First-principles data

DD-PBE0 on HSE06 geometries predicts that O-site S (S_O) in HfZrO4 (space group Pc) (polar orthorhombic phase, Hf and Zr in alternate (001) planes, charge +1, spin 1/2, on the O site with 2 Hf and 1 Zr at a mean 2.11 Å, about C1 symmetry, nucleus: O with 2 Hf at 2.05 to 2.26 Å and 1 Zr at 2.17 Å, 2.74 Å from the atom with the most spin) (remark: this charge is never the stable one) has a ¹⁷O isotropic hyperfine coupling constant of -27.0 MHz, an electron–nuclear dipolar coupling constant T for ¹⁷O (A∥ = A_iso + 2T) of -18.0 MHz, a ¹⁷O quadrupole coupling constant of 2.05 MHz and a spin density integrated over the atom's Voronoi cell of 0.111 electrons.
HSE06 predicts that the Ca–Nb complex (Ca_Hf–Nb_Hf) in m-HfO2 (charge 0, spin 1/2, about C1 symmetry, nucleus: O with 3 Hf at 2.04 to 2.19 Å, 2.79 Å from the atom with the most spin) (remark: this charge is never the stable one) has a ¹⁷O isotropic hyperfine coupling constant of -7.79 MHz, an electron–nuclear dipolar coupling constant T for ¹⁷O (A∥ = A_iso + 2T) of -6.84 MHz, a spin density integrated over the atom's Voronoi cell of 0.038 electrons, a net s-electron spin within the atom's projector augmented-wave sphere of 0.001 electrons and a net p-electron spin within the atom's projector augmented-wave sphere of 0.035 electrons.
DD-PBE0 on HSE06 geometries gives the Ca–Cu complex (Ca_Al–Cu_i) in alpha-Al2O3 (space group R-3c) (charge +2, spin 1, about C1 symmetry, nucleus: O with 1 Cu at 1.87 Å, 3 Al at 1.88 to 2.10 Å and 1 Ca at 2.33 Å, 1.87 Å from the atom with the most spin) a ¹⁷O isotropic hyperfine coupling constant of -20.1 MHz, an electron–nuclear dipolar coupling constant T for ¹⁷O (A∥ = A_iso + 2T) of -17.7 MHz, a ¹⁷O quadrupole coupling constant of -3.92 MHz and a spin density integrated over the atom's Voronoi cell of 0.187 electrons.
DD-PBE0 on HSE06 geometries predicts that C on O's site next to Ga on Zr's site in monoclinic ZrO2 (space group P21/c) (charge 0, spin 1/2, on the O site with 3 Zr at a mean 2.09 Å, about C1 symmetry, nucleus: O with 3 Zr at 2.03 to 2.18 Å, 2.98 Å from the atom with the most spin) (remark: this charge is never the stable one) has a ¹⁷O isotropic hyperfine coupling constant of -6.68 MHz, an electron–nuclear dipolar coupling constant T for ¹⁷O (A∥ = A_iso + 2T) of -2.46 MHz, a ¹⁷O quadrupole coupling constant of 0.68 MHz and a spin density integrated over the atom's Voronoi cell of 0.019 electrons.